Within hybrid DFT (HSE06), C15 SrAl2 (structure optimized with r2SCAN) is found to have a ballistic conductance per area (across the (001) plane) of 0.591 ×10¹⁵ S/m², a ballistic conductance per area (across the (110) plane) of 0.568 ×10¹⁵ S/m² and a ballistic conductance per area (across the (111) plane) of 0.549 ×10¹⁵ S/m².